Computed values

TiNiSi4 [R-3m], (11-20) facet, 3.6-Å-thick slab; DFT-PBEsol; surface energy: 1.63 J/m²